HgBeZn₂S₄ (R3m, No. 160) was studied in PET-OMat-S (machine-learned potential), where its mean atomic volume equals 20.2 Å3/atom.